Within r2SCAN, SrPtWO6 (P312) is found to have a formation energy of -2.02 eV/atom.
ordered In0.75Ga0.25As (Pmm2) was studied in MACE-MPA-0 (machine-learned potential), where its lowest optical phonon at the zone centre (negative if imaginary) equals 49.61 cm⁻¹.